According to a mean-field microkinetic model on r2SCAN+rVV10//rev-vdW-DF2 (worse than guessing on published processes), the thermal ALD cycle Ta(CH₃O)₅ → purge → SiH₂Cl₂ → purge for TaSi₂ on the Si-terminated (101̄2) surface of TaSi₂ (doses: 10 Pa for 2 s then 100 Pa for 10 s, with 5 s purges) (remark: this model missed its lab check; growth from the precursor alone may be false; the model has no sink for the precursor's carbon, so any that stays limits growth; saturation is unsure, as dense layers rebuild the surface; no growth of TaSi2, with solid SiO2 favoured; that may be false, as this functional puts deposition too far uphill; not yet steady) has a net Si loading per cycle at T = 100 °C of 0.00 atoms/nm², a net Ta loading per cycle at T = 100 °C of 0.00 atoms/nm², a net Si loading per cycle at T = 400 °C of 0.021 atoms/nm² and a net Ta loading per cycle at T = 400 °C of 0.011 atoms/nm². At the a mean-field microkinetic model on RPBE//rev-vdW-DF2 (worse than guessing on published processes) level, thermal ALD of TiSi2 on Si-terminated C54-TiSi2(111) from TiF4, then SiH2Cl2 (doses: 10 Pa for 2 s then 100 Pa for 10 s, with 5 s purges) (remark: this model missed its lab check; some by-products' volatility is assumed; saturation is unsure, as dense layers rebuild the surface; no growth of TiSi2; that may be false, as this functional puts deposition too far uphill; not yet steady) shows a net Si loading per cycle at T = 200 °C of 0.00 atoms/nm² and a net Ti loading per cycle at T = 200 °C of 0.00 atoms/nm². According to a mean-field microkinetic model on optB88-vdW//rev-vdW-DF2 (worse than guessing on published processes), the three-pulse thermal ALD process for WSi₂ with WOF₄ first, SiH₄ second and H₂ third on Si-terminated tetragonal WSi₂(112) (doses: 10 Pa for 2 s then 100 Pa for 10 s then 100 Pa for 10 s, with 5 s purges) (remark: this model missed its lab check; some by-products' volatility is assumed; saturation is unsure, as dense layers rebuild the surface; no growth of WSi2, with solid SiO2 favoured; that may be false, as this functional puts deposition too far uphill; not yet steady) has a net Si loading per cycle at T = 200 °C of 0.00 atoms/nm² and a net W loading per cycle at T = 200 °C of 0.017 atoms/nm².